Q: What does DD-PBE0 on HSE06 geometries give for Al on La's site next to N on O's site in hexagonal La2O3 (P-3m1) (charge +2, spin 1/2, on the O site with 4 La at a mean 2.39 Å, about C1 symmetry, nucleus: La with 7 O at 2.33 to 2.82 Å and 1 N at 2.88 Å, 2.88 Å from the atom with the most spin) (remark: the isotropic part lacks core polarization)?
A: The isotropic part of the ¹³⁹La hyperfine tensor is -16.8 MHz and the ¹³⁹La dipolar hyperfine term A_dip (A∥ = A_iso + 2A_dip) is 4.27 MHz.